Na₂AgAuSe₂ (P6̄m2, #187) by PET-OMat-S (machine-learned potential) (remark: without LO-TO splitting) => ω_max(Γ) 162 cm⁻¹
YbRuIn₂ (Cmcm, #63) by MACE-MPA-0 (machine-learned potential) (remark: without LO-TO splitting) => ω_max(Γ) 182 cm⁻¹
LaYBiO₂ (P4/mmm, #123) by MACE-MPA-0 (machine-learned potential) (remark: without LO-TO splitting) => ω_max(Γ) 462 cm⁻¹
CaPbMo₂O₈ (I4̄, #82) by BEEF-vdW (remark: without LO-TO splitting) => ω_max(Γ) 849 cm⁻¹
TiIrCo₄ (F4̄3m, #216) by PET-OMat-S (machine-learned potential) (remark: without LO-TO splitting) => ω_max(Γ) 378 cm⁻¹
CrC (Fm3̄m, #225), ε_biax = -3% in the (001) plane, all other strains zero by MACE-MPA-0 (machine-learned potential) (remark: without LO-TO splitting) => ω_max(Γ) 435 cm⁻¹
ScTaO₄ (Cmmm, #65), +2% uniaxial deformation along [010], cell otherwise fixed by PBEsol (remark: without LO-TO splitting) => ω_max(Γ) 801 cm⁻¹
InSbSe2 (P4/mmm) by PBEsol (remark: without LO-TO splitting) => ω_max(Γ) 132 cm⁻¹